## Sc2Hf2N3 (space group C2/m)
r2SCAN, intrinsic part, bands filled at 300 K results
spin Hall conductivity in r2SCAN with the spin along its own flow: 122 ħ/e S/cm
spin Hall conductivity in r2SCAN: -251 ħ/e S/cm

## Ta3B2 (space group P4/mbm)
r2SCAN, intrinsic part, bands filled at 300 K results
spin Hall conductivity in r2SCAN with the spin along its own flow: 68 ħ/e S/cm
spin Hall conductivity in r2SCAN: -637 ħ/e S/cm

## Ba2Bi (space group I4/mmm)
r2SCAN, intrinsic part, bands filled at 300 K results
spin Hall conductivity in r2SCAN with the spin along its own flow: 61 ħ/e S/cm
spin Hall conductivity in r2SCAN: -10 ħ/e S/cm

## Ni3Sb2Te2 (space group Cm)
r2SCAN, intrinsic part, bands filled at 300 K results
spin Hall conductivity in r2SCAN with the spin along its own flow: 225 ħ/e S/cm
spin Hall conductivity in r2SCAN: 171 ħ/e S/cm

## RuRh4 (space group R-3m)
r2SCAN, intrinsic part, bands filled at 300 K results
spin Hall conductivity in r2SCAN with the spin along its own flow: 134 ħ/e S/cm
spin Hall conductivity in r2SCAN: 748 ħ/e S/cm

## La5Pb3Se (space group P63/mcm)
r2SCAN, intrinsic part, bands filled at 300 K results
remark: without its moments
spin Hall conductivity in r2SCAN with the spin along its own flow: 80 ħ/e S/cm
spin Hall conductivity in r2SCAN: -79 ħ/e S/cm

## Hf3AsN (space group Cmcm)
r2SCAN, intrinsic part, bands filled at 300 K results
spin Hall conductivity in r2SCAN with the spin along its own flow: 83 ħ/e S/cm
spin Hall conductivity in r2SCAN: -625 ħ/e S/cm

## Ta2Cr3Al (space group R-3m)
r2SCAN, intrinsic part, bands filled at 300 K results
spin Hall conductivity in r2SCAN with the spin along its own flow: 70 ħ/e S/cm
spin Hall conductivity in r2SCAN: -394 ħ/e S/cm

## beta-Mn-type Mo3Al2C
r2SCAN, intrinsic part, bands filled at 300 K results
spin Hall conductivity in r2SCAN with the spin along its own flow: 0 ħ/e S/cm
spin Hall conductivity in r2SCAN: -226 ħ/e S/cm

## Zr2CuSi2 (space group C2/m)
r2SCAN, intrinsic part, bands filled at 300 K results
spin Hall conductivity in r2SCAN with the spin along its own flow: 82 ħ/e S/cm
spin Hall conductivity in r2SCAN: -117 ħ/e S/cm

## LiThIr4 (space group F-43m)
r2SCAN, intrinsic part, bands filled at 300 K results
remark: without its moments
spin Hall conductivity in r2SCAN with the spin along its own flow: 0 ħ/e S/cm
spin Hall conductivity in r2SCAN: -262 ħ/e S/cm

## La4CoIn (space group C2/m)
r2SCAN, intrinsic part, bands filled at 300 K results
spin Hall conductivity in r2SCAN with the spin along its own flow: 88 ħ/e S/cm
spin Hall conductivity in r2SCAN: 30 ħ/e S/cm